Calculations on the first transition state in the aqueous oxidation of the Si-Si bond of Si(OH)3-SiH3 (a cluster model of silicon) by HO2⁻ (6 further explicit waters, etchant at 1 mol/L, multistep oxidation; at this point: Si-O forms) with ωB97M-V/SMD//B3LYP-D4 yield a Si-Si Wiberg bond order (bond to the leaving group) of 0.89, an intrinsic atomic orbital charge on the central Si of 1.52 e, an intrinsic atomic orbital charge on the leaving Si of 0.28 e and a Si-O Wiberg bond order (forming bond) of 0.18.

With ωB97M-V/SMD//B3LYP-D4, we obtain for the first transition state in the aqueous cleavage of the Si-Si bond of Si(SiH3)F2-SiH3 (a cluster model of silicon) by H3PO4 (3 further explicit waters, etchant at 1 mol/L, associative path; at this point: Si-O forms) (remark: the vibrations don't confirm a saddle) a Si-Si Wiberg bond order (bond to the leaving group) of 0.93, an intrinsic atomic orbital charge on the central Si of 1.16 e, an intrinsic atomic orbital charge on the leaving Si of 0.35 e and a Si-O Wiberg bond order (forming bond) of 0.26.

Calculations on the second transition state in the aqueous cleavage of the Si-Si bond of SiH2(OH)-Si(SiH3)3 (a cluster model of silicon) by HF (3 further explicit waters, etchant at 1 mol/L, associative path; at this point: Si-Si breaks) with ωB97M-V/SMD//B3LYP-D4 (remark: the vibrations don't confirm a saddle) yield a Si-Si Wiberg bond order (bond to the leaving group) of 0.19, an intrinsic atomic orbital charge on the central Si of 1.38 e and an intrinsic atomic orbital charge on the leaving Si of -0.51 e.

Calculations on the intermediate in the aqueous oxidation of the Si-Si bond of Si(OH)3-SiH3 (a cluster model of silicon) by HO2⁻ (1 further explicit water, etchant at 1 mol/L, multistep oxidation; at this point: adduct) with ωB97M-V/SMD//B3LYP-D4 yield a Si-Si Wiberg bond order (bond to the leaving group) of 0.81, an intrinsic atomic orbital charge on the central Si of 1.54 e and an intrinsic atomic orbital charge on the leaving Si of 0.25 e.

Calculations on the second transition state in the aqueous cleavage of the Si-Si bond of Si(SiH3)(OH)2-SiH3 (a cluster model of silicon) by HF with HCl (3 further explicit waters, etchant at 1 mol/L, its parts already together, associative path; at this point: Si-Si breaks and 2 H transfers) with ωB97M-V/SMD//B3LYP-D4 yield a Si-Si Wiberg bond order (bond to the leaving group) of 0.07, an intrinsic atomic orbital charge on the central Si of 1.55 e and an intrinsic atomic orbital charge on the leaving Si of -0.28 e.

With ωB97M-V/SMD//B3LYP-D4, we obtain for the second transition state in the aqueous oxidation of the Si-Si bond of Si(SiH3)2(OH)-SiH3 (a cluster model of silicon) by H2O2 with HCl (3 further explicit waters, etchant at 1 mol/L, its parts already together, multistep oxidation; at this point: Si-O forms, Si-Si breaks, O-O breaks and 2 H transfers) a Si-Si Wiberg bond order (bond to the leaving group) of 0.69, an intrinsic atomic orbital charge on the central Si of 0.71 e and an intrinsic atomic orbital charge on the leaving Si of 0.29 e.

With ωB97M-V/SMD//B3LYP-D4, we obtain for the first transition state in the aqueous cleavage of the Si-Si bond of SiH3-SiH3 (a cluster model of silicon) by water (helped by H3PO4) (3 further explicit waters, etchant at 1 mol/L, direct path with no adduct; at this point: Si-O forms, Si-Si breaks and H transfer) a Si-Si Wiberg bond order (bond to the leaving group) of 0.40, an intrinsic atomic orbital charge on the central Si of 0.86 e, an intrinsic atomic orbital charge on the leaving Si of -0.13 e and a Si-O Wiberg bond order (forming bond) of 0.56.